Crystal  Space group  Functional  Enthalpy of mixing ΔH_mix from the P63mc end members InN and InP [meV per atom]
In4PN3  P63mc  GGA-PBEsol  84.19